DFT results

| formula | space group | case | theory | remark | result |
|---|---|---|---|---|---|
| Zr2AuAg | I4/mmm | - | EAM (force field) | - | atomic volume 20.7 Å³ per atom |
| BaAg2Bi2 | P-1 | Zn_Ag (6-fold site), 1 in every 12 substituted | LDA | - | DOS within ~0.4 eV of E_F 0.293 states/eV per atom |
| Ti2Pt2NiCuAl2 | P-4m2 | Mn substituting for Cu, 1 in 4 | BEEF-vdW | doubtful: it includes the strain energy of another functional's geometry | substitution energy E_sub -0.18 eV |
| CaYPS | R3m | - | HISS | - | orientationally averaged effective hole mass (harmonic average) 0.468 mₑ; G_VRH 51.44 GPa; Young's modulus E in the Hill approximation 124.6 GPa; C11 142.9 GPa; C12 36.75 GPa; C13 40.34 GPa |